Computed values

Calculations on Li<sub>Si</sub> in 4H-SiC (P6<sub>3</sub>mc, no. 186) (defects of charge -3 on quasi-cubic Si sites of the 4H lattice, mean over crystal directions, ignoring scattering by free carriers) with PBEsol (partly with r²SCAN force constants) + T-matrix and Boltzmann transport (remark: the same calculation in r2SCAN missed its lab check on dopants that give free carriers; the defect's scattering is probably a little low) yield a κ<sub>L</sub> at 300 K with 1 × 10¹⁷ defects/cm³ of 425 W/m·K, a k<sub>L</sub> (300 K, defect conc. 1e18 cm⁻³) of 422 W/m·K, a lattice thermal conductivity κ<sub>l</sub> (300 K, 1e19 defects/cm³) of 393 W/m·K, a κ<sub>L</sub> at 300 K with 1 × 10²⁰ defects/cm³ of 266 W/m·K and a κ<sub>lat</sub>(300 K) at a defect concentration of 1×10²¹ cm⁻³ of 110 W/m·K.